Al₄GeO₈ (001) (space group C2/m), 15.2 Å film by PBE+D3 → conduction band minimum below the vacuum level 4.53 eV
wurtzite aluminium nitride (10-10) (space group P6₃mc), 8.1 Å film by rSCAN → conduction band minimum below the vacuum level 2.95 eV; vs measured: AlN (P63mc): electron affinity 1.9 eV
SiGeC₂ (100) (space group P-4m2), 7.9 Å film, hydrogen-capped by HSE06@PBE → conduction band minimum below the vacuum level 2.26 eV
Sc₂GeHfO₇ (010) (space group Cm), 13.2 Å film by r²SCAN+rVV10 → conduction band minimum below the vacuum level 2.51 eV
Hf₂N₂O (001) (space group C2/c), 9.6 Å film by LDA → conduction band minimum below the vacuum level 2.33 eV
SnGeO₄ (010) (space group Cmmm), 13.1 Å film by BLYP → conduction band minimum below the vacuum level 6.31 eV
CuNbO3 (space group C2/m), (100) surface, 5.1 Å film by PBE → conduction band minimum below the vacuum level 4.16 eV
GeSn₂N₄ (010) (space group P2₁/m), 8.3 Å film by r2SCAN → conduction band minimum below the vacuum level 5.48 eV
boron nitride (BN) (space group P-6m2), sheet, 2 layers by LDA (remark: doubtful) → conduction band minimum below the vacuum level 1.81 eV; vs measured: BN (cubic, F-43m): electron affinity -0.3 eV
Al₄N₃F₃ (100) (space group C2), 8.2 Å film by PBE → conduction band minimum below the vacuum level 2.56 eV
zinc-blende SnGe (110), 8.8 Å film, hydrogen-capped by r2SCAN → conduction band minimum below the vacuum level 3.85 eV
barium dichloride (BaCl₂), (001) film, about 9 Å thick by PBEsol → conduction band minimum below the vacuum level 1.59 eV
zinc-blende gallium monophosphide (110), 7.7 Å film by HSE06@PBE → conduction band minimum below the vacuum level 3.93 eV; vs measured: electron affinity 3.45 eV (single crystal, (110) face, cleaved surface, approximate preliminary value, photoemission)
indium monoiodide (InI), (010) film, about 12 Å thick by HSE06@PBE → conduction band minimum below the vacuum level 2.99 eV
Mg5S4Te (space group I-4m2), (100) surface, 8.3 Å film by HSE06 → conduction band minimum below the vacuum level 2.92 eV
In₃PSb₂ (010) (space group Imm2), 6.7 Å film by PBE+D3(BJ) → conduction band minimum below the vacuum level 4.46 eV
AlGa₂PAs₂ (010) (space group Imm2), 17.8 Å film by LDA → conduction band minimum below the vacuum level 4.40 eV
SrHfSbBi (11-20) (space group R3m), 4.3 Å film by PBEsol → conduction band minimum below the vacuum level 3.47 eV
cubic GeTe (space group Fm-3m), (100) surface, 18.0 Å film by PBE (remark: doubtful: the cells may differ in a second way, such as a distortion that only some of them made, so their differences needn't come from the stated change) → conduction band minimum below the vacuum level 3.70 eV; vs measured: GeTe (R3m): electron affinity 4.2 eV (2e+20 carriers per cm³, from Al-Al2O3-GeTe junction, tunnelling)
aluminum(III) oxide (Al₂O₃), (100) film, about 12 Å thick, with In for the outermost Al by RPBE → conduction band minimum below the vacuum level 3.11 eV
Ruddlesden-Popper barium orthoplumbate (001), 19.9 Å film by LDA → conduction band minimum below the vacuum level 2.48 eV
mercury(II) sulfide (HgS) (space group P6₃mc), (10-10) slab, 7.2 Å film by LDA → conduction band minimum below the vacuum level 4.91 eV
AlGa₂B₂P₅ (11-20) (space group R3m), 3.6 Å film by PBE+D3(BJ) → conduction band minimum below the vacuum level 3.97 eV
gallium monosulfide (GaS) (space group R3m), sheet, 2 layers by PBE0@PBE → conduction band minimum below the vacuum level 3.32 eV